DFT results

DFT-LDA predicts that ordered Cd0.25Hg0.25Zn0.5Te [I-4] (remark: without LO-TO splitting) has a highest optical phonon frequency at Γ of 193 cm⁻¹.